compound, symmetry, case, functional, surface energy [J/m2]
LiCaPO4, P63, (10-11) surface, r2SCAN meta-GGA, 0.85
Pt2Sn2TeS, P21, (100) surface, r2SCAN+rVV10, 0.66
Ho2O2(SO4), C2/c, (110) face, r2SCAN meta-GGA, 0.95
double perovskite Cs2AgGaBr6(111) slab, -, -, r2SCAN+rVV10, 0.28